| crystal | space group | system | method | remark | energy relative to the P-1 order with 67% unlike pairs [meV/atom] |
|---|---|---|---|---|---|
| silver copper oxide (AgCu2O4) | P2/m, monoclinic | - | MACE-MPA-0 (machine-learned potential) | - | 25.76 |
| titanium vanadium manganese sulfide (TiVMn2S8) | P-1, triclinic | - | HSE06 hybrid DFT | doubtful: it includes the strain energy of another functional's geometry | 0.152 |
| Al2 Au3 Ga1 Ti3 Zn3 | P-1, triclinic | P-1 site ordering, fraction of unlike pairs = 44% | PET-OMAD-S (machine-learned potential) | - | -2.005 |
| Mg3 Sn3 Ta1 Zn3 Zr2 | P-1, triclinic | P-1 site ordering, fraction of unlike pairs = 44% | r²SCAN+rVV10 | doubtful: it includes the strain energy of another functional's geometry | -3.807 |